First-principles data

With MN12-SX, we obtain for Zn2PN3 in Cmc21 a calculated min. direct gap of 4.801 eV.